1. rock-salt ScSe (space group Fm-3m), +1.5% biaxial strain in the (110) plane: LDA density of states within about 0.2 eV of the Fermi level 0.574 states/eV per atom, mean Fermi velocity 6.776 10⁵ m/s, energy relative to the unstrained cell 4.705 meV/atom, mean in-plane stress, positive in tension 2.532 GPa
2. Au3Zn2Al (space group Cmmm), at 7.5 GPa: HSE06 density of states within about 0.2 eV of the Fermi level 0.162 states/eV per atom
3. Mg-Pb compound Mg₂Pb₃ (space group R3̄m): PBEsol (remark: doubtful) density of states within about 0.2 eV of the Fermi level 0.495 states/eV per atom
4. Mg-Rh-Pd-Au compound Mg₄RhPd₂Au (space group R3̄m), +2% [0001] uniaxial strain: PBEsol density of states within about 0.2 eV of the Fermi level 0.423 states/eV per atom, energy relative to the unstrained cell 3.050 meV/atom, uniaxial stress, positive in tension 3.078 GPa
5. AgPtSb (space group F-43m): PBEsol density of states within about 0.2 eV of the Fermi level 0.494 states/eV per atom, mean Fermi velocity 8.113 10⁵ m/s, Drude plasma energy (mean over directions) 6.646 eV, resistivity times mean free path, ρλ (mean over directions) 9.573 10⁻¹⁶ Ω m²
6. CrB-type YGe: PBEsol density of states within about 0.2 eV of the Fermi level 0.488 states/eV per atom, mean Fermi velocity 4.774 10⁵ m/s, shear modulus (Hill average) 59.10 GPa, Young's modulus (Hill average) 144.6 GPa, Poisson's ratio (Hill average) 0.224, longitudinal speed of sound in a polycrystal 5.219 km/s
7. Hf-Ag compound HfAg (space group P2₁/m), constrained to the HfPd lattice: WC density of states within about 0.2 eV of the Fermi level 0.982 states/eV per atom, mean Fermi velocity 2.656 10⁵ m/s
8. W-Cr compound W₃Cr₅ (space group P4/mmm): WC density of states within about 0.2 eV of the Fermi level 0.627 states/eV per atom
9. Au5Cu (space group P4/mmm): HSE06 density of states within about 0.2 eV of the Fermi level 0.209 states/eV per atom
10. Mn-Ni compound MnNi₇ (space group Fm3̄m), biaxially strained by -2.25% in the (001) plane: LDA density of states within about 0.2 eV of the Fermi level 1.467 states/eV per atom, spin polarisation near the Fermi level -42.74 %, largest spin moment on one atom 2.960 μB
11. MgRh3In2 (space group P-3m1): PBEsol density of states within about 0.2 eV of the Fermi level 0.248 states/eV per atom, shear modulus (Hill average) 78.79 GPa, Young's modulus (Hill average) 203.5 GPa, elastic constant C11 278.4 GPa, elastic constant C12 110.4 GPa, elastic constant C13 97.26 GPa
12. zirconium nickel silicide ZrNi₂Si₂ (space group I4/mmm): r2SCAN+rVV10 density of states within about 0.2 eV of the Fermi level 0.547 states/eV per atom
13. TaSi (space group Pnma), +1% uniaxial strain along [001]: PBEsol density of states within about 0.2 eV of the Fermi level 0.521 states/eV per atom, energy relative to the unstrained cell 1.527 meV/atom, uniaxial stress, positive in tension 3.235 GPa
14. W-Ni compound WNi₂ (space group Cmcm): LDA density of states within about 0.2 eV of the Fermi level 0.450 states/eV per atom
15. rhodium cobalt phosphide RhCoP (space group F4̄3m): SCAN+rVV10 density of states within about 0.2 eV of the Fermi level 0.370 states/eV per atom, mean Fermi velocity 7.151 10⁵ m/s
16. fct iron platinum, external pressure of 12 GPa: GW (G0W0 from PBEsol) density of states within about 0.2 eV of the Fermi level 0.646 states/eV per atom, spin polarisation near the Fermi level -46.12 %
17. calcium yttrium silicide CaYSi₂ (space group Amm2): PBEsol density of states within about 0.2 eV of the Fermi level 0.560 states/eV per atom, mean Fermi velocity 3.450 10⁵ m/s, shear modulus (Hill average) 54.16 GPa, Young's modulus (Hill average) 131.1 GPa, Drude plasma energy (mean over directions) 3.214 eV, resistivity times mean free path, ρλ (mean over directions) 19.40 10⁻¹⁶ Ω m²
18. W-Ni-Al compound W₂NiAl₃ (space group R3̄m), constrained to the Ta₂NiAl₃ lattice: PBEsol density of states within about 0.2 eV of the Fermi level 0.445 states/eV per atom
19. CaAgAs (space group I4/mmm): r2SCAN density of states within about 0.2 eV of the Fermi level 0.381 states/eV per atom
20. hafnium titanium niobium germanide Hf₂TiNbGe₂ (space group P4̄m2): BEEF-vdW density of states within about 0.2 eV of the Fermi level 0.569 states/eV per atom
21. Ga2PSb (space group P3m1), -0.5% uniaxial strain along [1-100]: PBEsol density of states within about 0.2 eV of the Fermi level 0.054 states/eV per atom, energy relative to the unstrained cell 0.181 meV/atom, uniaxial stress, positive in tension -0.482 GPa
22. Fe-Ga compound Fe₂Ga (space group I4/mcm): r2SCAN+rVV10 density of states within about 0.2 eV of the Fermi level 0.373 states/eV per atom, spin polarisation near the Fermi level -43.68 %, largest spin moment on one atom 2.776 μB
23. Co-Fe-Ru compound Co₄FeRu₃ (space group Im3̄m): LDA density of states within about 0.2 eV of the Fermi level 2.134 states/eV per atom, spin polarisation near the Fermi level -29.98 %, largest spin moment on one atom 2.287 μB
24. BaMg₄GeSi₂ (space group P4/mmm): optB88-vdW density of states within about 0.2 eV of the Fermi level 0.128 states/eV per atom
25. MgHfIrRh (space group F-43m): BEEF-vdW density of states within about 0.2 eV of the Fermi level 0.273 states/eV per atom, mean Fermi velocity 3.997 10⁵ m/s, shear modulus (Hill average) 70.06 GPa, Young's modulus (Hill average) 184.3 GPa, elastic constant C11 234.2 GPa, elastic constant C12 132.5 GPa
26. Ta-V-Pd compound TaVPd₂ (space group P4mm): r2SCAN density of states within about 0.2 eV of the Fermi level 0.831 states/eV per atom, mean Fermi velocity 3.006 10⁵ m/s
27. Zr-Pt-Pd-Al compound Zr₂PtPdAl₂ (space group P6̄m2): HSE06 density of states within about 0.2 eV of the Fermi level 0.489 states/eV per atom
28. La3AuGa2 (space group P4/mmm), -1.5% biaxial strain in the (001) plane: r2SCAN+rVV10 density of states within about 0.2 eV of the Fermi level 0.804 states/eV per atom, energy relative to the unstrained cell 1.298 meV/atom, mean in-plane stress, positive in tension -0.682 GPa
29. Nb₂V₂CN₃ (space group P3m1): r2SCAN+SOC density of states within about 0.2 eV of the Fermi level 0.507 states/eV per atom
30. B2 RhZn: r2SCAN density of states within about 0.2 eV of the Fermi level 0.579 states/eV per atom, mean Fermi velocity 6.074 10⁵ m/s, Drude plasma energy (mean over directions) 7.294 eV, resistivity times mean free path, ρλ (mean over directions) 7.341 10⁻¹⁶ Ω m²
31. hafnium zirconium tantalum nitride Hf₂ZrTaN₄ (space group P3m1): mBEEF density of states within about 0.2 eV of the Fermi level 0.331 states/eV per atom
32. Nb-In-Sn compound Nb₆InSn (space group Pm3̄), +2% [001] uniaxial strain: WC density of states within about 0.2 eV of the Fermi level 1.444 states/eV per atom